Simulation summary

amorphous InGaZnO4 of low density (5.53 g/cm³), Zn atom (bonded to 4 O at 1.93 to 2.01 Å), defect-free, quenched sample 1 by r2SCAN with semicore states (remark: such values missed their lab check; a learned potential made the glass) → electric quadrupole interaction constant C_Q(⁶⁷Zn) 30.0 MHz
Ru(0001)-(2×2) with 0.25 ML of O in hcp sites, surface Ru atom (bonded to 9 Ru, and to F of the adsorbate; 1.2 Å below the adsorbate-free surface's top heavy atom; one of 3 alike) beside reacted CF (split into CO (with O from the slab, on Ru) and F (on Ru)), at a coverage of 0.99/nm² by RPBE ΔSCF on r2SCAN+rVV10 geometries (remark: its lab check passed, but had no case like this; other products may be lower) → binding energy of the Ru 3d5/2 photoemission line (zero at the Fermi level, calibrated using one measured line) 279.85 eV, XPS chemical shift of Ru 3d5/2 from the substrate component -0.14 eV
amorphous SiO2 with 4.1 OH/nm², reaction [C4H9O3P]H* + HfCp2Me2 → [C4H9O3P]Hf(C5H5)2Me* + CH4 (HfCp2Me2 = bis(cyclopentadienyl)dimethylhafnium) at a full inhibitor layer of butylphosphonic acid (bound by BuPO3H2 + OH* → PC4H10O3* + H2O; 3.4 per nm²), cell footprint 1.45 nm², gas pressure set to 10 Pa by transition-state theory on r2SCAN+rVV10 (remark: not checked against measurements; one patch of a glass that a learned potential made; the slab has a lower form; with estimated vibrations) → activation energy for reaction out of the adsorbed state from the Arrhenius equation at 250 °C 0.51 eV, log10 of the pre-exponential factor for the reaction from the adsorbed state in s⁻¹ at 250 °C 12.3, log10 k_fwd (k_fwd in s⁻¹, adsorbed reactant) at 250 °C 7.4, log10 kr (reverse reaction, kr in s⁻¹) at 250 °C -4.9, log10 of the reaction probability at 250 °C -4.5
otherwise saturated H/Si(110) surface, reaction SiH2Br2(g) → SiH2Br* + Br* (dissociative adsorption) at two bonded surface atoms (bare Si and bare Si), slab area 1.25 nm² per cell by r2SCAN+rVV10 → change in the slab's outward dipole per supercell on going from the initial surface to the saddle point 0.04 e Å, net charge on the reacting Br atom from Hirshfeld population analysis of the transition state 0.10 e, change in the cell's outward dipole (with the products adsorbed, from the surface before the step) -0.17 e Å
monoclinic HfO2 (space group P2_1/c), substitutional C impurity at the O site (CO), 4-fold Hf-coordinated O site, mean distance 2.20 Å, total magnetic moment 1 μB for q = +1 and 0 μB for q = 0, metastable configuration for q = +1 by DD-r2SCAN (remark: one charge is never the lowest (negative U); the host also self-traps holes; such values missed their lab check) → vertical emission energy for radiative hole capture at charge state 0 2.10 eV, E_abs for hole photoemission to the valence band from q = +1 (vertical) 4.58 eV